| formula | system | method | remark | result |
|---|---|---|---|---|
| gaseous Mo(NCMe)2 | name: bis(acetonitrile)molybdenum | G0W0@ωB97X-D3(BJ)//ωB97X-D3(BJ) | not checked against measurements | binding energy of occupied level 7 (counted from the highest, with levels of like energy grouped) 11.2 eV; binding energy of occupied level 8 (counted from the highest, with levels of like energy grouped) 11.8 eV; binding energy of occupied level 9 (counted from the highest, with levels of like energy grouped) 12.2 eV; binding energy of occupied level 10 (counted from the highest, with levels of like energy grouped) 12.5 eV; binding energy of occupied level 11 (counted from the highest, with levels of like energy grouped) 13.2 eV; binding energy of occupied level 12 (counted from the highest, with levels of like energy grouped) 13.7 eV |
| rutile TiO2 with 2 Zn for Ti and 4 Ta for Ti in 12 formula units | lowest arrangement found, stress-free, space group Cmmm | LDA | not checked against measurements | computed band gap 2.2 eV |
| gaseous MoCl(OEt) | name: chloro(ethoxo)molybdenum | G0W0@ωB97X-D3(BJ)//ωB97X-D3(BJ) | not checked against measurements | binding energy of occupied level 19 (counted from the highest, with levels of like energy grouped) 23.8 eV; binding energy of occupied level 20 (counted from the highest, with levels of like energy grouped) 24.3 eV; binding energy of occupied level 21 (counted from the highest, with levels of like energy grouped) 30.4 eV |
| GaN(101̄0) surface without adsorbates | reaction H2 → H* + H* (dissociative adsorption), 0.99 nm² cell | transition-state theory on r²SCAN+rVV10 | this method missed its lab check on barriers | log10 of the rate of crossing the barrier in s⁻¹ (from the gas at 1 Torr, per free site, 100 °C) 3.9; log10 of the rate of crossing the barrier in s⁻¹ (from the gas at 1 Torr, per free site, 200 °C) 3.8; log10 of the rate of crossing the barrier in s⁻¹ (from the gas at 1 Torr, per free site, 300 °C) 3.7; log10 of the rate of crossing the barrier in s⁻¹ (from the gas at 1 Torr, per free site, 400 °C) 3.7 |
| the aqueous oxidation of the Si-Si bond of Si(SiH3)(OH)2-SiH3 (a cluster model of silicon) by H2SO5 | 3 further explicit waters, etchant at 1 mol/L, its parts already together, one-step oxidation | ωB97M-V/SMD//B3LYP-D4 | this method missed its lab check; the change with temperature is unreliable | Gibbs energy barrier at 80 °C (largest rise from the reactants or any minimum reached first) 104.2 kJ/mol; log10 of the Eyring rate per bond in s⁻¹ (80 °C, 1 mol/L of preassociated etchant) -2.5; Gibbs energy barrier at 130 °C (largest rise from the reactants or any minimum reached first) 113.8 kJ/mol; log10 of the Eyring rate per bond in s⁻¹ (130 °C, 1 mol/L of preassociated etchant) -1.8 |
| zinc-blende GaSb | complex formed by a vacant Ga site and a vacant Sb site, in its lowest form at each charge | HSE06 | not checked against measurements | relaxation volume (charge 0) 0.5 Å³; slope of the formation energy with tensile biaxial strain in the (001) plane (charge 0) -2 meV/%; slope of the formation energy with tensile strain under uniaxial stress along [110] (charge 0, minimum over orientations) -13 meV/%; slope of the formation energy with tensile strain under uniaxial stress along [110] (charge 0, maximum over orientations) 12 meV/% |
| loss of one H atom from adsorbed H₂O to the Ru(0001) surface, leaving OH* and H*, at a chlorine precoverage of 6.9 atoms per nm² | 1.02 nm² cell | optB88-vdW//rev-vdW-DF2 | the same calculation in rev-vdW-DF2 missed its lab check on clean surfaces' barriers | activation barrier from the adsorbed reactant 1.39 eV; reverse activation barrier from the separately adsorbed products 0.72 eV; energy of the transition state relative to the gas-phase reactant 0.62 eV; energy of the transition state less that on the clean surface, both relative to the gas 0.39 eV |
| RP-structured Sr₄Zr₃O₁₀ | (001) film at -2% biaxial strain, space group P21/c, the ideal Ruddlesden-Popper cell's axes a ≤ b, single domain at 0 K and fixed strain | r²SCAN+rVV10 with PBEsol's Born charges and ε∞ | not checked against measurements; the Ruddlesden-Popper cell can't hold tilts that may lower it | mean static permittivity 28.3; static permittivity normal to the film 22.7; static permittivity along a 31.0; static permittivity along b 31.0; static permittivity along c 22.7 |
| polar Pca2₁ ZrO₂ containing Sc on 12.5% of cation sites together with compensating O-site vacancies on 3.12% of O sites | (111) film at 0% biaxial strain, one quasi-random Zr28Sc4O62 cell, uniform polarization reversal with oxygen crossing the cation planes, through Pbcm | HSE06 on r²SCAN+rVV10 geometries | the polar phase is strongly distorted | computed band gap (at the transition state) 4.6 eV |
| aqueous Si(GeH₃)(OH)₂-GeH₃ + HF reaction (Si–Ge cleavage, SiGe cluster model) | no further explicit waters, etchant at 1 mol/L, an alternative to the lowest path found, dissociative path | r²SCAN-D4/SMD//B3LYP-D4 | this method missed its lab check; ωB97M-V's barriers for Ge and SiGe are far above those from measured etch rates | Gibbs energy barrier at 25 °C (largest rise from the reactants or any minimum reached first) 146.7 kJ/mol |
| interstitially incorporated O close to where an amorphous Al₂O₃ film meets bixbyite-phase In₂O₃(001) | 2.7 Å into the amorphous Al2O3 from interface 2, bonded to 1 Al + 1 In + 1 O at charge +2, bonded to 3 Al at charge -2, Fermi level at the VBM of bixbyite In2O3, against O2 molecules | r2SCAN | one site in one model; the defect moves or rebonds away from this site; not converged with the cell's size; its depth differs with its charge; not checked against measurements | formation energy (charge -2) 4.59 eV |
| bimolecular gas-phase exchange SiHI₂CH₂CH₃ + Zn(C₂H₅)₂ → SiI₂(CH₂CH₃)₂ + ZnH(C₂H₅) | - | ωB97X-D3(BJ) | - | reaction entropy at 298 K and 1 bar -24.2 J/(mol K); zero-point contribution to the reaction enthalpy -1.7 kJ/mol |